Simulation summary

CuSiAsSe [R3m, #160] by r2SCAN → N(E) within ~0.2 eV of EF 0.067 states/eV per atom